C12H17ClN4O (P-1) by r²SCAN+rVV10 => splitting of the top two valence bands 0.04 eV
RbLaTa2O7 (P4/mmm) by DFT-r2SCAN => splitting of the top two valence bands 0.00 eV
CaP3 (C2/m) by DFT-r2SCAN => splitting of the top two valence bands 0.67 eV
Y4Ti3O12 (P-1, no. 2) by DFT-r2SCAN => splitting of the top two valence bands 0.05 eV
Ac2H4Te (R-3m, no. 166) by DFT-r2SCAN => splitting of the top two valence bands 0.00 eV
Cs2LiVSe4 (Fddd, no. 70) by r²SCAN+rVV10 => splitting of the top two valence bands 0.00 eV
Rb3ErF6 (Fm-3m, no. 225) by DFT-r2SCAN => splitting of the top two valence bands 0.00 eV
BaLa2PdO5 (P4/mbm, no. 127) by DFT-r2SCAN => splitting of the top two valence bands 0.00 eV